Task: estimate the DFT (PBE) result for ZnMg$_7$O$_8$ in P2/m (at 3 GPa).
Answer: distance from Mg to its farthest first-shell neighbor 2.122 Å and ΔV/V$_0$ -1.859 %